K3AuSn4 (space group Pmmn); r2SCAN+rVV10; formation energy from the elements -0.38 eV per atom
monoclinic LiSb4Te7 (space group Cm, #8), spin-unpolarized; r2SCAN+rVV10; formation energy from the elements -0.18 eV per atom
rhombohedral CoLi2O24P6Ti3 (space group R3, #146); r2SCAN+U; formation energy from the elements -2.59 eV per atom
trigonal AlDyFe2 (space group P-3m1, #164); DFT-r2SCAN; formation energy from the elements -0.19 eV per atom
orthorhombic Br7In3Pb2 (space group Cmc21, #36); DFT-r2SCAN; formation energy from the elements -0.89 eV per atom
rhombohedral CdSeTeZn (space group R3m, #160); HSE06+D3; formation energy from the elements -0.62 eV per atom
monoclinic InSb3Se6 (space group P21/m, #11); r2SCAN+rVV10; formation energy from the elements -0.36 eV per atom
tetragonal BaCuFTe (space group P4/nmm, #129); DFT-HSE06; formation energy from the elements -2.14 eV per atom
orthorhombic CdOZr3 (space group Cmcm, #63); DFT-r2SCAN; formation energy from the elements -1.22 eV per atom
monoclinic CaHf3N4 (space group C2/m, #12); DFT-r2SCAN; formation energy from the elements -1.86 eV per atom
GdFe4B (space group P6/mmm); DFT-r2SCAN; formation energy from the elements -0.16 eV per atom
SrCa2(PO4)2 (space group R-3); DFT-HSE06; formation energy from the elements -2.98 eV per atom
cubic ordered ZnTe0.75S0.25 (space group P-43m, #215); DFT-r2SCAN; formation energy from the elements -0.62 eV per atom
monoclinic BaP2Si (space group C2/c, #15); DFT-r2SCAN; formation energy from the elements -0.88 eV per atom
monoclinic ordered GeTe0.5S0.5 (space group Pm, #6); r2SCAN+rVV10; formation energy from the elements -0.09 eV per atom
orthorhombic In3Nb13 (space group Amm2, #38); DFT-r2SCAN; formation energy from the elements -0.01 eV per atom